DFT results

With HLE17, we obtain for Na9NTe3 in Pm-3m, no. 221 (remark: doubtful) a hole effective mass m_h* harmonically averaged over directions of 2.000 m_e.
With r²SCAN+D3(BJ), we obtain for C2H6N4Se2 in P21/c (+1% biaxial strain in the (001) plane) a hole effective mass m_h* harmonically averaged over directions of 1.383 m_e.
Calculations on C14H12Cl6Si2 in P-1, no. 2 (+1% (001) biaxial strain) with r²SCAN+D3(BJ) (remark: doubtful) yield a hole effective mass m_h* harmonically averaged over directions of 5.190 m_e.
With DFT (r2SCAN), we obtain for Sr3Ca5Ni2S12 in R32, no. 155 (biaxially strained by -2.4% in the (11-20) plane, cell otherwise fixed) a hole effective mass m_h* harmonically averaged over directions of 0.680 m_e, a strain energy per atom of 11.51 meV/atom and an average in-plane stress (tensile positive) of -3.543 GPa.